Simulation summary

Formula  Space group  Method  Remark  Energy of formation [eV per atom]
CuMnSeTe  R3m  DFT-PBEsol  not the ground state  -0.11